First-principles data

At the r2SCAN level, SrCaPt8B2 (space group P6/mmm) shows a field gradient Vzz (B) of -0.32 ×10²¹ V/m², a quadrupole coupling size (B) of 0.318 MHz and a highest NQR line (B) of 0.159 MHz.
According to r²SCAN shifted to the HSE06 gap, NaLi₆IrO₆ (space group C2/m) has a refractive index at 589 nm of 1.37 and a direct absorption at 589 nm of 6.3 per μm.
At the r²SCAN + SOC level, CdTcCl₆ (space group P3̄1m) shows an orbital moments (spins along [0 0.01 1], Tc) of -0.017 μB and an orbital moments (spins along [0 1 −0.01], Tc) of -0.020 μB.
At the r2SCAN level, α-quartz-type GaAsO₄ (space group P3₁21) shows a rms displacement at 298 K (Ga, c) of 0.086 Å, a rms displacement at 298 K (Ga, perpendicular to c) of 0.091 Å, a rms displacement at 298 K (As, c) of 0.082 Å, a rms displacement at 298 K (As, perpendicular to c) of 0.087 Å, a rms displacement at 298 K (O, c) of 0.109 Å and a rms displacement at 298 K (O, perpendicular to c) of 0.116 Å.
At the r2SCAN level, the Mössbauer signal from 197Au nuclei in ε-AuSn₂ shows a quadrupole splitting (Au) of 1.49 mm/s, a field gradient Vzz (Au) of 13.8 ×10²¹ V/m² and a field gradient's asymmetry (Au) of 0.32.
According to r²SCAN+rVV10, La₃Y₂Se₆ (space group R3̄m) has a shear modulus of 19.9 GPa, a Young's modulus of 51.8 GPa, a Poisson ratio of 0.30 and a universal anisotropy index of 1.1.
According to r2SCAN, the 193Ir Mössbauer spectrum of LuIr2 (space group Fd-3m) has a quadrupole splitting (Ir) of -3.36 mm/s, a field gradient Vzz (Ir) of -21.8 ×10²¹ V/m² and a field gradient's asymmetry (Ir) of 0.00.
At the r²SCAN with HSE06 band edges level, Sb incorporated on the Sn sublattice (SbSn) in Ti₃Sn₇O₂₀ (space group Cmmm) (4l site at (0, 0.5, 0.1), under the defect's most favorable growth conditions) shows a formation energy with Fermi level at valence band top (charge 0) of 0.27 eV.
According to r²SCAN with hybrid band edges, amorphous Sc0.8Ba0.2O1.4 on GaN (remark: a learned potential made the glass; this method missed its lab check) has a hole barrier of 0.539 eV.
According to r²SCAN+rVV10, BaSr₂Ga₂ (space group Cmc2₁) has a net magnetic moment of 0.00 μB per atom.
According to r2SCAN, LiCeZr₂N₄ (space group Cmcm) has a mean Bader charge (Li) of 0.83 e, a mean Bader charge (Ce) of 1.92 e, a mean Bader charge (Zr) of 2.27 e and a mean Bader charge (N) of -1.82 e.
According to r²SCAN+rVV10, GdScBr₆ (space group C2) has a rms displacement along one axis at 0 K (Gd) of 0.042 Å, a rms displacement along one axis at 0 K (Sc) of 0.051 Å and a rms displacement along one axis at 0 K (Br) of 0.054 Å.
At the r2SCAN level, LaPdAu (space group P-62m) shows a quadrupole coupling size (Au) of 193 MHz and a highest NQR line (Au) of 109 MHz.
According to r²SCAN+rVV10 with HSE06 band edges, R-3m Bi2Te3(0001) on R-3 NiTiO3(0001) has a valence offset (film less substrate) of 0.88 eV and a conduction offset (film less substrate) of -3.20 eV.
According to r²SCAN with HSE06 band edges, Sn incorporated on the Bi sublattice (SnBi) in rhombohedral double perovskite Ba₂BiSbO₆ (optimal growth conditions for forming the defect) has a formation energy with Fermi level in mid gap of 0.23 eV.
According to r²SCAN + SOC, Sc₂Co₇ (space group C2/m) has a magnetic anisotropy constant of 0.97 MJ/m³, a magnetic anisotropy energy of 0.10 meV per magnetic atom, a magnetic anisotropy field of 2.3 T, a magnetic hardness parameter of 1.06 and a bound on the energy product of 217 kJ/m³.